PBE gives CsHgI in P63/mmc a D_calc of 5.03 g/cm^3, a decomposition energy (negative if stable) of 45 meV atom⁻¹ and an E_coh of 1.74 eV/atom.